Formula  Symmetry  System  Theory  Quadrupole coupling eQVzz/h of ⁶⁹Ga [MHz]  Net spin on the atom (in its Voronoi cell) [electrons]
GaN (gallium(III) nitride)  -  pair made of a Mn-for-Ga substitution and interstitial Li, charge 0, spin 5/2, about Cs symmetry, nucleus: Ga with 4 N at 1.92 to 1.96 Å, 3.18 Å from the atom with the most spin, mean of 2 alike  PBEsol on HSE06 geometries  -8.94  0.014
β-Ga2O3  C2/m  Al on Ga's site next to Be on Ga's site, charge 0, spin 1/2, on the Ga site with 4 O at a mean 1.84 Å and the Ga site with 6 O at a mean 2.00 Å, about C1 symmetry, nucleus: Ga with 6 O at 1.92 to 2.08 Å, 2.08 Å from the atom with the most spin, the higher in isotropic coupling's size of 2 such  PBEsol on HSE06 geometries  15.1  -0.006